Computed values

[optB88-vdW//rev-vdW-DF2] the reaction Cu(acac)2(g) + 2 [AlCl3]2(g) + 4 H2(g) → CuAl2(s) + 2 Al(acac)Cl2(g) + 8 HCl(g), acac: acetylacetonate (remark: this method missed its lab check, putting depositions too far uphill): electronic reaction energy = 5.05 eV, reaction free energy with each gas at 1 bar (200 °C) = 2.92 eV, reaction free energy with each gas at 1 bar (300 °C) = 2.48 eV, reaction free energy with each gas at 1 bar (400 °C) = 2.04 eV